Formula, Space group, System, Method, Remark, Result
NiCa4O6, No. 167, "point defect V_{Ca}, site 6a at 0 0 0.25, in equilibrium with the phases into which the crystal would decompose", r2SCAN with HSE06 band edges, further charges may be stable, formation energy with Fermi level at valence band top (charge +2) 1.30 eV; formation energy with Fermi level at valence band top (charge 0) 2.94 eV; formation energy with Fermi level at valence band top (charge -1) 3.89 eV; formation energy with Fermi level at valence band top (charge -2) 5.24 eV
UTe4Br5, No. 2, "(0 1 0) slab, terminated by Br over Br and Te", r2SCAN+rVV10, -, outer atoms move out from slab middle (Br) -0.28 Å
Ag4Ca, No. 87, "(1 1 0) slab, terminated by Ag over Ag and Ca", r2SCAN meta-GGA, -, outer atoms move out from slab middle (Ag) -0.13 Å
stannite-type SnFeAg2S4, -, "(0 0 1) slab, terminated by half a layer of Ag over 2 S, pattern: 2 of 2 that end so", r2SCAN meta-GGA, -, surface energy 0.38 J/m²
CoSrF5, No. 15, "(1 1 -2) slab, terminated by F over F, F and Sr", r2SCAN+U, -, filled surface states above valence top 0.69 eV; empty surface states below conduction bottom 0.15 eV; tensile surface stress averaged over directions 0.6 N/m
L12 Ni3Fe, -, isolated Ti solute atom, r2SCAN meta-GGA, it replaces Fe; with a chemical potential of -0.51 eV for the replaced atom, heat of solution from its element -1.35 eV
C17H9Cl2NO3Pb, No. 2, "(1 0 -1) slab, terminated by HCl (out of C2OH2Cl) over H (out of CH2), CH (out of CH2), C2OH (out of C2OH2Cl) and C", r2SCAN+rVV10, -, outer atoms move out from slab middle (H) 0.03 Å; outer atoms move out from slab middle (Cl) -0.11 Å
wolframite-type magnesium molybdate, No. 13, "point defect N_{O}, site 4g at 0.24 0.12 0.6", HSE06 hybrid DFT, further charges may be stable, transition level above valence band (+3/+2) 1.39 eV; transition level below conduction band (+3/+2) 2.56 eV; transition level above valence band (+2/-1) 1.82 eV; transition level below conduction band (+2/-1) 2.12 eV
η-Ta2N3, Pnma, dilute Te solute, r2SCAN meta-GGA, "it replaces Ta; Another defect let the crystal relax to a form that is 3 meV per atom lower, so the crystal may be unstable, though in a metal so small a gain may come from the sampling of k-points; with a chemical potential of -1.7 eV for the replaced atom", heat of solution from its element 5.84 eV
LaCaSb4, No. 65, "(1 1 0) slab, terminated by half a layer of LaSb2 over CaSb2", r2SCAN+rVV10, -, outer atoms move out from slab middle (La) -0.25 Å; outer atoms move out from slab middle (Sb) -0.04 Å
AlICl6, No. 4, electron self-trapping, r2SCAN+rVV10, -, trapping energy 1.33 eV; level below conduction band 2.48 eV; distortion energy 1.15 eV
ordered inverse spinel magnesium gallate, No. 91, "point defect Mg_{i}, in the growth that favours it most", r2SCAN with HSE06 band edges, further charges may be stable, formation energy with Fermi level in mid gap 1.59 eV
Al5Pd3La2, No. 72, "(1 1 0) slab, terminated by La over Pd and, on the other side, terminated by PdAl over 2 Al", r2SCAN meta-GGA, -, mean surface energy 1.37 J/m²; mean tensile surface stress averaged over directions 0.9 N/m
Be(H2PO2)2 (beryllium hypophosphite), No. 92, "(0 0 1) slab, terminated by H over P", r2SCAN+rVV10, -, outer atoms move out from slab middle (H) -0.02 Å
AlSbAs (74.5% As), No. 216, random solid solution, r2SCAN+rVV10, -, mixing energy 22.5 meV/atom; interaction parameter 0.237 eV per shared site; density 3.90 g/cm³; volume above Vegard's law -0.1 %
4H-silicon carbide, -, Ge_{Si}–P_{C} complex, r2SCAN meta-GGA, -, "lowest energy found relative to the nearest pair (charge +1, 3.61 Å apart) -0.05 eV"